Compound; Case; Theory; Length of the new phosphorus–gallium bond in the reaction product [Å]; Length of the new hydrogen–nitrogen bond in the reaction product [Å]
clean (112̄0) surface of GaN; "reaction PH3(g) → PH2* + H* (dissociative adsorption; PH2 goes to the Ga atom and H to the N atom) at two bonded surface atoms (bare Ga and bare N), calculated in a cell of 1.14 square nanometers"; r²SCAN+rVV10; 2.32; 1.02